Q: What does r2SCAN give for a-Si60C40 (ρ = 2.342 g/cm³) (remark: a learned potential made the glass)?
A: The static dielectric constant is 15.7.

Q: What does r2SCAN give for amorphous 25In2O3–37.5MgO–37.5SnO2 (mol%) (remark: a learned potential made the glass)?
A: The static dielectric constant is 14.1.

Task: estimate the r2SCAN result for a-Ge25As14Se55Te6 (remark: a learned potential made the glass).
Answer: static dielectric constant 11.6

Task: estimate the r2SCAN result for a-Ge24Se55Te21 (remark: a learned potential made the glass).
Answer: static dielectric constant 10.7